First-principles data

Q: What does DFT (r2SCAN) give for monoclinic Ba2WO5 [No. 15]?
A: The mean high-frequency relative permittivity is 4.346 and the mean long-wavelength refractive index is 2.085.

Task: estimate the DFT-PBEsol result for tetragonal NaHg2GaS4 [No. 121] (remark: doubtful).
Answer: mean high-frequency relative permittivity 7.282 and mean long-wavelength refractive index 2.699

Q: What does DFT (r2SCAN) give for rhombohedral MgIn2HfO6 [No. 146]?
A: The mean high-frequency relative permittivity is 4.061, the mean long-wavelength refractive index is 2.015 and the birefringence (ne − no) is -0.060.

Q: What does r2SCAN+D3(BJ) give for monoclinic CsRbNa2Cd2O4 [No. 8]?
A: The mean high-frequency relative permittivity is 3.639 and the mean long-wavelength refractive index is 1.908.

Q: What does DFT (r2SCAN) give for orthorhombic BeZn3SeTe3 [No. 25]?
A: The mean high-frequency relative permittivity is 7.327 and the mean long-wavelength refractive index is 2.707.

Task: estimate the r2SCAN+D3(BJ) result for triclinic Li2TaNb5O16 [No. 1].
Answer: mean high-frequency relative permittivity 5.138 and mean long-wavelength refractive index 2.267

Task: estimate the DFT (LDA) result for orthorhombic NaCuSe [No. 63].
Answer: mean high-frequency relative permittivity 6.425 and mean long-wavelength refractive index 2.535

Q: What does AM05 give for trigonal Fr2ZnCdI6 [No. 164]?
A: The mean high-frequency relative permittivity is 4.082, the mean long-wavelength refractive index is 2.020 and the birefringence (ne − no) is 0.075.

Q: What does DFT-PBEsol give for monoclinic PbB2Se3S [No. 5]?
A: The mean high-frequency relative permittivity is 9.604 and the mean long-wavelength refractive index is 3.099.

Task: estimate the DFT-PBEsol result for triclinic Al4TeS5 [No. 1].
Answer: mean high-frequency relative permittivity 5.973 and mean long-wavelength refractive index 2.444

Task: estimate the DFT-PBEsol result for cubic BaCaAuSb [No. 216] (remark: doubtful).
Answer: mean high-frequency relative permittivity 29.17 and mean long-wavelength refractive index 5.401

Task: estimate the DFT-PBEsol result for CsLiI2 [Immm].
Answer: mean high-frequency relative permittivity 3.237 and mean long-wavelength refractive index 1.799

Q: What does r2SCAN+D3(BJ) give for tetragonal AgAl3As2Te2 [No. 115] (under biaxial strain of +1.6% in the (100) plane, other dimensions fixed) (remark: doubtful)?
A: The mean high-frequency relative permittivity is 8.066 and the mean long-wavelength refractive index is 2.840.

Q: What does DFT-PBEsol give for rhombohedral CdZn3Te4 [No. 160] (uniaxial [11-20] strain of +1.5%) (remark: doubtful)?
A: The mean high-frequency relative permittivity is 9.173 and the mean long-wavelength refractive index is 3.029.

Task: estimate the DFT (r2SCAN) result for cubic vacancy-ordered double perovskite rubidium hexaiodotellurate(IV).
Answer: mean high-frequency relative permittivity 4.885, mean long-wavelength refractive index 2.210 and birefringence (ne − no) 0.000

Q: What does DFT-PBEsol give for rhombohedral GaAl3BP5 [No. 160] (remark: doubtful)?
A: The mean high-frequency relative permittivity is 9.450 and the mean long-wavelength refractive index is 3.074.